Q: What does r²SCAN give for Si (P63/mmc) (hexagonal-diamond structure, in tension along [2-1-10], other stresses relaxed)?
A: The transverse strain perpendicular to the loading direction and to [0001] at 26.2% tensile strain is -11.5 %.